Calculated properties

- La3Cu(110) slab in P4/mmm, tetragonal, 7.7 Å thin film: optB88-vdW work function 3.00 eV
- WCo2Ni(100) slab in I4/mmm, tetragonal, 9.0 Å thin film: PBEsol work function 4.91 eV
- U2AsN2(11-20) slab in P-3m1, trigonal, 7.6 Å thin film: TM work function 3.03 eV
- Ti2NbIn(001) slab in Cmcm, orthorhombic, 7.1 Å thin film: AM05 work function 3.90 eV
- YNiCuSi2 in I-4m2, (100) surface, 9.8 Å film: LDA work function 4.47 eV
- Ir2CoAl4(0001) slab in R-3m, rhombohedral, 13.3 Å thin film: r²SCAN+rVV10 work function 4.57 eV
- TaNbWSi6(100) slab in Fmm2, orthorhombic, 6.9 Å thin film: r2SCAN work function 4.07 eV
- ScFeSi(100) slab in P4/nmm, tetragonal, 5.8 Å thin film: rMS-RPBEl work function 3.85 eV
- Fe4Al3, (001)-oriented slab, film thickness ~10 Å, {100}-oriented with respect to the parent cubic axes: PBEsol+SOC work function 3.74 eV
- Ta4CN3 in P-6m2, (11-20) surface, 7.4 Å film: LDA work function 4.65 eV
- Y3CuZn2(110) slab in P4/mmm, tetragonal, 9.8 Å thin film: HSE06 work function 3.41 eV
- zirconium monogermanide (ZrGe) in Pnma, orthorhombic, (110) face, 6.8 Å thin film: r2SCAN work function 3.63 eV